Computed values

In3GaTeSeS2 (space group Cm) | SCAN (remark: doubtful: it includes the strain energy of another functional's geometry) | mixing enthalpy with respect to Cm Ga4TeSeS2 and Cm In4TeSeS2: 0.193 meV/atom